Within a mean-field microkinetic model on rev-vdW-DF2 (worse than guessing on published processes), thermal (plasma-free) ALD of Rh on Rh(111), Rh(CH2CHCH2)3 + (CH3)2NNH2 chemistry (doses: 10 Pa for 2 s then 100 Pa for 10 s, with 5 s purges) (remark: this model missed its lab check; the model has no sink for the precursor's carbon, so any that stays limits growth; no growth of Rh, with solid C favoured; that may be false, as this functional puts deposition too far uphill) is found to have a net growth per cycle of rhodium at a deposition temperature of 100 °C of 0.00 atoms/nm².